{"compound": "gaseous TiCl3(OEt)⁺", "system": "doublet, cation of: trichloro(ethoxo)titanium", "method": "ωB97X-D3(BJ)", "remark": "the ion is at best metastable", "Hirshfeld charge on Ti [e]": 0.56, "minimum Hirshfeld atomic charge q(Cl) [e]": -0.01, "highest q_Hirshfeld among the Cl atoms [e]": 0.00, "partial charge of the coordinated ethoxy group in the Hirshfeld scheme [e]": 0.45, "spin population (Hirshfeld) of the titanium atom": -0.01, "minimum Hirshfeld spin population on any Cl atom": 0.00}
{"compound": "gaseous TiO(OH)2⁻", "system": "doublet, anion of: dihydroxooxotitanium", "method": "ωB97X-D3(BJ)", "Hirshfeld charge on Ti [e]": 0.28, "Hirshfeld (stockholder) charge of the terminal O directly attached to the central Ti [e]": -0.59, "Hirshfeld group charge of each hydroxido ligand [e]": -0.34, "spin population (Hirshfeld) of the titanium atom": 0.98, "Hirshfeld spin on the terminal O bound directly to the central Ti": -0.01, "Hirshfeld spin population ρ_s of each hydroxo group": 0.01}
{"compound": "gaseous TiCl(NH3)⁻", "system": "triplet, anion of: amminechlorotitanium", "method": "ωB97X-D3(BJ)", "Hirshfeld charge on Ti [e]": -0.42, "Hirshfeld charge on Cl [e]": -0.44, "Hirshfeld charge on the NH3 ligand [e]": -0.14, "spin population (Hirshfeld) of the titanium atom": 2.21, "spin population (Hirshfeld) of the chlorine atom": 0.04, "net Hirshfeld spin of the NH3 fragment": -0.25}
{"compound": "gaseous TiI⁻", "system": "triplet, anion of: titanium monoiodide", "method": "ωB97X-D3(BJ)", "Hirshfeld charge on Ti [e]": -0.54, "Hirshfeld charge on I [e]": -0.46, "spin population (Hirshfeld) of the titanium atom": 1.97, "spin population (Hirshfeld) of the iodine atom": 0.03}